{"compound": "orthorhombic InAlO₃ (indium aluminum oxide)", "space_group": "Pnma", "system": "H interstitial", "method": "r2SCAN, against HSE06's band edges", "ΔE_form(H_i, q = +1, E_F = E_VBM) for a H₂ gas reservoir [eV]": -2.44}